| Formula | Symmetry | Functional | Shear modulus [GPa] | Young's modulus [GPa] | observed |
|---|---|---|---|---|---|
| B2 OsSi | - | PBE | 125.2 | 328 | - |
| HoCrTeO6 | P-31c | r²SCAN+U | 84 | 216 | - |
| EuMg2Sb2 | P-3m1 | r²SCAN | 30.1 | 73 | - |
| PrMn₂Si₂ | I4/mmm | PBE | 72.9 | 181 | - |
| WC-type TaN | - | PBE | 240 | 582 | TaN (hexagonal): Young's modulus = 590 GPa |
| Ti₄Nb₃Sn | Im3̄m | PBE | 18 | 53 | - |
| Ba₂ZrB₄O₁₀ | C2 | r²SCAN | 112 | 272 | - |
| Th₃HgN | Pm3̄m | r²SCAN | 46 | 119 | - |
| V₆PtSi | Pm3̄ | r²SCAN | 108 | 279 | - |
| EuRuIrAs₂ | I4̄m2 | r²SCAN | 31 | 84 | - |
| RbMgNbO4 | P21/m | r²SCAN+rVV10 | 37.5 | 96.5 | - |
| YMgAu | P-62m | r²SCAN | 24 | 66 | - |